DFT results

When TaTeS [P21/m] is calculated with r2SCAN+rVV10, the ΔH_f is -0.79 eV atom⁻¹.

We ran r2SCAN+rVV10 on HgZn2Te3 [Imm2] and found that its ΔH_f is -0.41 eV atom⁻¹.